Computed values

Calculations on Zn4SSeTe2 (space group R3m) with r²SCAN yield a volume of 24.8 Å³/atom.

Calculations on orthorhombic FeNbO4 (iron orthoniobate) (space group #30) with Hartree-Fock (remark: not the ground state) yield a largest spin moment on one atom of 4.614 μB.

Calculations on orthorhombic B3NP2 (space group #44) with PET-OMAD-S (machine-learned potential) yield a shear modulus (Hill average) of 166.5 GPa, a Young's modulus (Hill average) of 391.7 GPa, a Poisson's ratio (Hill average) of 0.176, a Vickers hardness (empirical estimate) of 25.15 GPa, a longitudinal speed of sound in a polycrystal of 11.59 km/s and a transverse speed of sound in a polycrystal of 7.268 km/s.

With HISS, we obtain for monoclinic Al2Ga2N3P (space group #8) a volume of 12.7 Å³/atom.